Relaxed structures from a DFT study of interstitial Cu at the Ga core of the 30° Shockley partial in GaP (F-43m)

They can include metastable forms and reference structures, such as a clean host or a free molecule. Learned potentials proposed many of the starting structures, and made any amorphous part.

The defect in the dipole's cell (CuGa288P288, charge +2, net moment 1 μB), relaxed in r2SCAN:
577
Lattice="20.6184 -18.908 0.9328 19.5518 18.908 -0.8187 0 0 15.4207" pbc="T T T"
P 12.017 9.037 -0.342
Ga 27.618 9.835 -0.275
P 16.534 5.894 -0.174
Ga 25.432 6.68 -0.19
P 18.74 9.032 -0.157
P 25.409 9.034 -0.198
Ga 14.263 9.812 -0.226
Ga 20.966 9.815 -0.15
P 14.29 12.184 -0.204
P 21.067 2.742 -0.063
Ga 16.598 3.537 -0.109
Ga 23.277 3.535 -0.085
P 23.22 5.891 -0.141
Ga 18.764 6.673 -0.142
P 20.969 12.175 -0.119
Ga 16.535 12.966 -0.131
Ga 23.19 12.96 -0.145
P 16.593 15.332 -0.051
P 23.212 15.319 -0.075
Ga 18.839 16.134 -0.025
P 12.472 -0.443 0.141
Ga 14.628 0.395 0.054
Ga 21.177 0.386 0.05
Ga 25.802 -2.751 0.227
Ga 12.494 -2.808 0.277
P 28.166 -6.675 0.393
Ga 10.316 -6.056 0.45
P 30.389 -3.469 0.37
Ga 30.422 -5.909 0.495
P 10.346 -3.743 0.456
P 8.069 -6.735 0.57
Ga 5.864 -2.79 0.686
Ga 32.848 -2.77 0.812
P 5.906 -0.413 0.821
Ga 3.759 0.424 0.924
Cu 30.873 -1.262 0.985
P 39.627 -0.404 1.049
Ga 37.426 0.407 1.102
P 32.94 -0.349 1.197
P 4.06 2.771 1.153
Ga 6.331 3.538 1.218
P 6.385 5.901 1.319
Ga 33.178 3.626 1.433
P 33.206 5.967 1.473
Ga 8.639 6.651 1.502
P 9.214 -0.602 1.615
P 10.986 2.694 1.625
P 30.954 2.938 1.606
Ga 28.753 6.741 1.615
P 28.743 9.082 1.632
Ga 10.895 9.836 1.563
Ga 13.214 3.526 1.734
P 13.162 5.888 1.66
P 26.558 5.907 1.729
Ga 15.401 6.672 1.738
P 15.387 9.036 1.715
Ga 24.298 9.815 1.738
P 17.724 2.746 1.843
P 24.401 2.749 1.847
Ga 26.6 3.551 1.79
P 19.884 5.888 1.794
Ga 22.105 6.673 1.787
P 22.079 9.031 1.774
Ga 17.623 9.817 1.767
P 17.638 12.181 1.799
P 24.294 12.17 1.765
Ga 19.87 12.969 1.818
P 28.865 -0.404 1.89
Ga 19.945 3.531 1.854
P 19.919 15.331 1.896
Ga 22.147 16.13 1.88
P 15.652 -0.4 2.035
P 22.32 -0.405 1.982
Ga 11.305 0.371 1.995
Ga 17.862 0.392 1.995
Ga 24.522 0.394 1.951
P 18.008 -16.137 2.113
Ga 20.238 -15.341 2.083
P 20.23 -3.544 2.11
Ga 15.778 -2.758 2.134
Ga 22.449 -2.761 2.115
P 20.296 -12.982 2.161
Ga 15.873 -12.169 2.217
Ga 22.529 -12.2 2.173
P 15.87 -9.818 2.242
P 22.547 -9.838 2.202
Ga 24.782 -9.064 2.248
Ga 18.092 -9.039 2.201
P 18.067 -6.683 2.187
P 24.77 -6.7 2.222
Ga 20.29 -5.902 2.173
P 13.573 -3.56 2.222
P 26.927 -3.56 2.203
Ga 13.613 -5.918 2.262
Ga 27.003 -5.925 2.298
Ga 9.19 -2.89 2.307
Ga 29.144 -2.8 2.289
P 29.278 -9.872 2.395
Ga 11.419 -9.067 2.37
P 11.405 -6.721 2.398
Ga 30.921 0.756 2.374
P 31.541 -6.681 2.461
Ga 6.957 -5.959 2.511
P 6.974 -3.608 2.561
Ga 7.214 0.389 2.629
Ga 33.799 -5.942 2.655
P 33.866 -3.574 2.76
Ga 36.127 -2.776 2.826
P 2.728 -0.408 2.855
Ga 0.532 0.406 2.907
P 36.321 -0.412 3.015
P 7.499 2.707 3.134
Ga 34.145 0.404 3.161
P 34.249 2.779 3.326
Ga 32.102 6.737 3.422
Ga 9.78 3.439 3.478
P 9.774 5.83 3.46
P 29.86 6.04 3.545
P 12.017 9.035 3.516
Ga 29.881 3.728 3.563
Ga 12.013 6.653 3.563
Ga 14.261 9.812 3.634
Ga 27.631 9.839 3.578
P 14.35 2.74 3.703
P 27.734 2.764 3.704
Ga 16.587 3.527 3.75
P 16.528 5.887 3.682
P 23.229 5.893 3.713
Ga 18.759 6.671 3.714
Ga 25.442 6.688 3.662
P 18.74 9.032 3.697
P 25.416 9.042 3.655
Ga 20.968 9.819 3.704
P 14.286 12.182 3.662
P 20.98 12.181 3.734
Ga 16.528 12.964 3.73
Ga 23.205 12.971 3.708
P 21.075 2.745 3.791
Ga 23.284 3.536 3.769
P 16.585 15.329 3.819
P 23.256 15.335 3.777
Ga 18.825 16.13 3.838
P 19.007 -0.401 3.916
P 25.617 -0.407 3.909
Ga 14.475 0.39 3.932
Ga 21.211 0.39 3.901
Ga 27.805 0.391 3.888
P 21.332 -16.137 4.005
Ga 23.574 -15.342 4.019
Ga 19.113 -2.758 4.029
P 12.232 -0.418 4.039
Ga 16.916 -15.334 4.06
P 16.965 -12.974 4.129
P 23.641 -12.982 4.104
Ga 19.191 -12.189 4.097
P 19.2 -9.829 4.126
Ga 21.429 -9.049 4.127
P 21.41 -6.689 4.11
Ga 16.955 -5.903 4.116
Ga 23.639 -5.913 4.137
P 23.58 -3.552 4.066
P 16.901 -3.547 4.057
Ga 12.44 -2.771 4.136
Ga 25.801 -2.76 4.11
Ga 25.884 -12.207 4.17
P 25.914 -9.839 4.189
Ga 14.763 -9.042 4.182
P 14.74 -6.691 4.174
P 28.167 -6.679 4.249
P 12.549 -9.834 4.265
Ga 28.157 -9.062 4.297
Ga 10.26 -5.898 4.314
Ga 30.406 -5.862 4.349
P 10.222 -3.509 4.325
P 30.433 -3.468 4.255
P 8.062 -6.718 4.426
Ga 5.936 -2.79 4.535
P 6.183 -0.423 4.63
Ga 32.723 -2.745 4.666
Ga 3.938 0.396 4.746
Ga 31.007 0.643 4.837
P 39.58 -0.408 4.922
Ga 37.388 0.406 4.985
P 4.089 2.758 4.997
P 33.05 -0.416 5.073
Ga 6.348 3.527 5.058
P 6.394 5.894 5.163
Ga 33.195 3.638 5.279
P 33.212 5.975 5.332
Ga 8.644 6.652 5.35
P 30.994 2.9 5.442
Ga 10.893 9.845 5.417
P 10.943 2.67 5.505
P 13.15 5.871 5.519
Ga 28.75 6.75 5.497
P 28.742 9.088 5.498
Ga 13.193 3.502 5.598
Ga 26.602 3.552 5.62
P 19.885 5.889 5.647
P 26.556 5.909 5.583
Ga 15.393 6.661 5.594
Ga 22.105 6.673 5.638
P 15.384 9.027 5.57
P 22.077 9.029 5.627
Ga 17.621 9.812 5.622
Ga 24.296 9.811 5.592
P 24.289 12.165 5.625
P 17.728 2.746 5.693
P 24.402 2.748 5.702
Ga 19.948 3.532 5.705
P 17.641 12.176 5.652
Ga 19.873 12.967 5.669
P 19.927 15.329 5.743
Ga 22.155 16.136 5.721
P 15.672 -0.405 5.831
P 29.07 -0.352 5.771
Ga 17.875 0.392 5.815
Ga 24.516 0.393 5.83
Ga 20.232 -15.337 5.942
P 22.315 -0.405 5.853
P 18.002 -16.137 5.972
P 20.294 -12.978 6.017
Ga 22.527 -12.19 6.03
P 18.067 -6.681 6.048
Ga 20.29 -5.902 6.032
P 13.576 -3.565 6.043
P 20.229 -3.544 5.972
Ga 15.779 -2.762 5.973
Ga 22.449 -2.762 5.976
Ga 11.176 0.362 6.044
Ga 15.878 -12.166 6.073
P 15.872 -9.815 6.103
P 22.551 -9.829 6.058
Ga 24.787 -9.052 6.105
Ga 18.094 -9.037 6.06
P 24.783 -6.685 6.078
Ga 13.618 -5.921 6.102
Ga 27.019 -5.898 6.149
P 26.991 -3.526 6.058
Ga 29.225 -2.701 6.105
P 29.28 -9.873 6.247
Ga 11.419 -9.069 6.192
P 11.408 -6.725 6.189
P 31.532 -6.678 6.308
Ga 6.95 -5.97 6.378
Ga 9.158 -2.887 6.375
Ga 33.784 -5.925 6.513
P 6.95 -3.624 6.454
P 33.831 -3.555 6.6
P 2.762 -0.401 6.647
Ga 36.097 -2.77 6.685
Ga 0.561 0.406 6.718
Ga 7.082 0.407 6.682
P 36.283 -0.405 6.911
Ga 34.096 0.439 7.018
P 7.462 2.735 7.01
P 9.156 -0.596 7.06
P 34.248 2.796 7.183
Ga 9.757 3.459 7.347
P 9.766 5.842 7.318
Ga 32.094 6.746 7.276
Ga 29.883 3.619 7.39
P 29.877 5.967 7.395
Ga 12.009 6.657 7.418
P 12.016 9.037 7.369
Ga 27.618 9.836 7.437
P 16.534 5.893 7.536
Ga 25.433 6.68 7.516
P 25.41 9.033 7.51
Ga 14.261 9.814 7.485
P 14.288 12.183 7.508
P 14.373 2.74 7.556
P 21.068 2.743 7.646
P 27.712 2.783 7.558
Ga 16.597 3.537 7.601
Ga 23.279 3.535 7.621
P 23.221 5.891 7.568
Ga 18.763 6.673 7.567
P 18.74 9.032 7.553
Ga 20.967 9.815 7.559
P 20.97 12.175 7.59
Ga 16.531 12.965 7.58
Ga 23.191 12.96 7.564
P 23.214 15.319 7.635
Ga 27.885 0.439 7.659
P 16.593 15.329 7.661
Ga 18.838 16.132 7.687
P 18.968 -0.399 7.775
P 25.683 -0.395 7.753
Ga 14.626 0.395 7.764
Ga 21.18 0.387 7.759
P 21.342 -16.138 7.851
Ga 16.92 -15.332 7.92
Ga 23.584 -15.344 7.862
P 16.884 -3.541 7.914
P 23.597 -3.543 7.917
Ga 19.098 -2.755 7.884
Ga 25.824 -2.752 7.947
P 12.471 -0.442 7.851
P 16.968 -12.973 7.986
P 23.645 -12.983 7.951
Ga 19.193 -12.188 7.955
Ga 25.89 -12.214 8.018
P 19.205 -9.828 7.982
P 25.916 -9.843 8.042
Ga 14.752 -9.039 8.038
Ga 21.433 -9.046 7.983
P 14.725 -6.685 8.032
P 21.417 -6.685 7.965
Ga 16.944 -5.899 7.973
Ga 23.647 -5.905 7.99
Ga 12.493 -2.808 7.987
P 12.528 -9.812 8.122
Ga 28.158 -9.062 8.149
P 28.166 -6.678 8.102
P 30.424 -3.461 8.107
Ga 10.315 -6.056 8.16
Ga 30.404 -5.857 8.197
P 10.346 -3.743 8.166
P 8.069 -6.734 8.281
Ga 5.865 -2.79 8.396
Ga 32.695 -2.739 8.52
P 5.907 -0.413 8.531
Ga 3.76 0.424 8.634
P 39.643 -0.407 8.765
Ga 37.447 0.403 8.819
P 32.908 -0.378 8.903
P 4.06 2.772 8.863
Ga 6.331 3.539 8.928
P 6.385 5.901 9.029
Ga 33.197 3.633 9.141
P 33.208 5.971 9.183
Ga 8.639 6.653 9.211
P 9.213 -0.602 9.325
P 10.986 2.694 9.335
P 30.975 2.92 9.337
Ga 28.752 6.743 9.326
P 28.743 9.083 9.344
Ga 10.893 9.843 9.271
Ga 13.213 3.526 9.444
P 13.162 5.888 9.37
P 26.556 5.912 9.438
Ga 15.401 6.671 9.448
P 15.388 9.034 9.424
Ga 24.297 9.815 9.447
Ga 26.595 3.558 9.488
P 19.883 5.889 9.503
Ga 22.103 6.674 9.495
P 22.078 9.031 9.483
Ga 17.623 9.816 9.477
P 17.64 12.179 9.508
P 24.294 12.171 9.474
Ga 19.871 12.967 9.528
P 17.723 2.746 9.552
P 24.399 2.75 9.554
Ga 19.944 3.532 9.561
P 19.922 15.329 9.605
Ga 22.15 16.13 9.59
P 15.651 -0.4 9.744
P 22.323 -0.404 9.689
P 28.921 -0.393 9.662
Ga 11.305 0.372 9.705
Ga 17.86 0.392 9.703
Ga 24.527 0.395 9.656
Ga 30.976 0.643 9.728
P 18.018 -16.139 9.823
Ga 20.244 -15.34 9.794
P 20.231 -3.543 9.818
Ga 15.777 -2.757 9.844
Ga 22.45 -2.76 9.821
P 20.3 -12.98 9.872
Ga 15.876 -12.169 9.927
Ga 22.532 -12.197 9.884
P 22.551 -9.834 9.913
Ga 18.093 -9.039 9.912
P 18.068 -6.682 9.897
P 24.778 -6.691 9.933
Ga 20.291 -5.901 9.883
P 13.572 -3.56 9.932
P 26.974 -3.538 9.914
P 15.871 -9.818 9.953
Ga 24.787 -9.057 9.957
Ga 13.613 -5.917 9.972
Ga 27.013 -5.907 10.002
Ga 9.19 -2.889 10.017
Ga 29.21 -2.739 9.965
P 29.279 -9.872 10.104
Ga 11.418 -9.065 10.081
P 11.404 -6.72 10.109
P 31.533 -6.679 10.156
Ga 6.956 -5.957 10.222
P 6.974 -3.607 10.271
Ga 7.214 0.389 10.339
Ga 33.786 -5.929 10.356
P 33.84 -3.56 10.433
Ga 36.109 -2.782 10.527
P 2.735 -0.409 10.567
Ga 0.542 0.406 10.62
P 36.33 -0.418 10.726
Ga 34.158 0.401 10.799
P 7.5 2.708 10.844
P 34.262 2.773 11.027
Ga 32.1 6.735 11.131
Ga 9.78 3.439 11.189
P 9.774 5.83 11.17
P 12.017 9.035 11.223
Ga 29.856 3.71 11.26
P 29.86 6.026 11.251
Ga 12.013 6.653 11.273
Ga 14.261 9.813 11.34
Ga 27.629 9.842 11.288
P 14.35 2.74 11.414
P 27.709 2.777 11.416
P 16.528 5.887 11.392
P 23.225 5.895 11.421
Ga 18.76 6.671 11.424
Ga 25.437 6.692 11.369
P 18.741 9.032 11.408
P 25.415 9.045 11.365
Ga 20.969 9.818 11.415
P 14.285 12.184 11.36
P 20.98 12.18 11.445
Ga 16.529 12.963 11.437
Ga 23.205 12.97 11.419
P 21.07 2.745 11.498
Ga 16.587 3.527 11.46
Ga 23.278 3.538 11.474
P 16.585 15.327 11.517
P 23.257 15.334 11.488
Ga 18.826 16.129 11.544
P 19.002 -0.402 11.622
P 25.605 -0.405 11.621
Ga 14.475 0.39 11.642
Ga 21.204 0.39 11.604
Ga 27.779 0.413 11.56
P 21.336 -16.137 11.716
Ga 23.577 -15.341 11.73
Ga 19.111 -2.759 11.737
P 12.232 -0.418 11.749
Ga 16.927 -15.334 11.768
P 16.967 -12.975 11.839
P 23.642 -12.981 11.815
Ga 19.192 -12.189 11.807
P 19.201 -9.829 11.836
Ga 21.43 -9.048 11.836
P 21.411 -6.688 11.82
Ga 16.954 -5.904 11.826
Ga 23.64 -5.912 11.844
P 23.579 -3.551 11.771
P 16.9 -3.548 11.767
Ga 12.44 -2.771 11.847
Ga 25.8 -2.76 11.798
Ga 25.885 -12.206 11.88
P 25.914 -9.838 11.899
Ga 14.761 -9.044 11.892
P 14.738 -6.693 11.884
P 12.546 -9.837 11.975
Ga 28.157 -9.061 12.004
P 28.166 -6.678 11.956
Ga 10.26 -5.897 12.024
Ga 30.405 -5.865 12.045
P 10.221 -3.508 12.036
P 30.429 -3.47 11.957
P 8.061 -6.715 12.136
Ga 5.936 -2.789 12.246
Ga 32.707 -2.758 12.347
P 6.186 -0.423 12.342
Ga 3.941 0.396 12.458
P 39.582 -0.409 12.632
Ga 30.962 0.641 12.642
P 33.013 -0.412 12.708
Ga 37.392 0.407 12.69
P 4.09 2.759 12.709
Ga 6.349 3.527 12.769
P 6.395 5.895 12.873
Ga 33.202 3.629 12.975
P 33.208 5.968 13.039
P 30.985 2.902 13.135
Ga 8.644 6.652 13.06
Ga 10.895 9.84 13.125
P 10.944 2.67 13.215
P 13.151 5.871 13.229
Ga 28.747 6.749 13.201
P 28.741 9.087 13.204
Ga 13.194 3.502 13.309
Ga 26.581 3.565 13.332
P 26.55 5.918 13.293
Ga 15.393 6.662 13.304
Ga 22.105 6.672 13.349
P 15.384 9.028 13.279
P 22.077 9.029 13.339
Ga 17.622 9.812 13.332
Ga 24.296 9.811 13.304
P 24.289 12.165 13.336
P 17.728 2.746 13.404
P 24.388 2.751 13.41
Ga 19.947 3.531 13.416
P 19.884 5.888 13.358
P 17.641 12.176 13.361
Ga 19.873 12.967 13.379
Ga 22.154 16.135 13.431
P 15.672 -0.405 13.541
P 29.015 -0.364 13.471
Ga 17.875 0.391 13.525
Ga 24.489 0.395 13.53
P 19.926 15.33 13.452
P 22.296 -0.407 13.557
P 18.004 -16.137 13.683
Ga 20.234 -15.337 13.653
P 20.295 -12.979 13.728
Ga 22.527 -12.191 13.741
Ga 20.287 -5.904 13.741
P 20.226 -3.546 13.68
Ga 15.779 -2.762 13.683
Ga 22.443 -2.763 13.68
Ga 15.876 -12.17 13.782
P 15.87 -9.819 13.813
P 22.55 -9.83 13.768
Ga 24.786 -9.054 13.814
Ga 18.092 -9.04 13.77
P 18.065 -6.684 13.757
P 24.78 -6.689 13.788
Ga 13.617 -5.922 13.812
P 13.576 -3.565 13.753
P 26.961 -3.533 13.759
Ga 29.184 -2.722 13.781
Ga 11.177 0.363 13.755
Ga 11.418 -9.071 13.903
P 11.407 -6.726 13.899
Ga 27.016 -5.903 13.854
P 29.281 -9.872 13.956
P 31.538 -6.677 14.007
Ga 6.95 -5.969 14.089
Ga 9.158 -2.887 14.086
Ga 33.792 -5.937 14.215
P 6.95 -3.623 14.165
P 33.849 -3.562 14.273
Ga 36.114 -2.769 14.384
P 2.761 -0.401 14.358
Ga 0.559 0.406 14.429
Ga 7.083 0.407 14.393
P 36.261 -0.401 14.601
Ga 34.067 0.443 14.688
P 7.462 2.736 14.721
P 9.156 -0.596 14.772
P 34.238 2.796 14.89
P 9.766 5.843 15.028
Ga 32.091 6.74 14.987
Ga 9.757 3.459 15.058
Ga 29.861 3.618 15.097
P 29.872 5.965 15.096
Ga 12.01 6.656 15.129
P 14.374 2.74 15.267
P 27.692 2.786 15.258
P 25.64 -0.397 15.45
Ga 27.825 0.445 15.354
P 18.966 -0.4 15.487
P 21.342 -16.138 15.563
Ga 16.914 -15.333 15.627
Ga 23.584 -15.344 15.574
P 16.884 -3.543 15.625
P 23.583 -3.549 15.626
Ga 19.099 -2.757 15.594
P 16.964 -12.975 15.696
P 23.645 -12.983 15.661
Ga 19.19 -12.19 15.664
Ga 25.891 -12.215 15.728
P 19.202 -9.831 15.692
Ga 14.75 -9.042 15.748
Ga 21.43 -9.049 15.693
P 14.724 -6.687 15.742
P 21.413 -6.689 15.675
Ga 16.943 -5.901 15.683
Ga 23.642 -5.911 15.699
P 12.527 -9.817 15.831
P 25.916 -9.843 15.752
Ga 28.159 -9.065 15.859
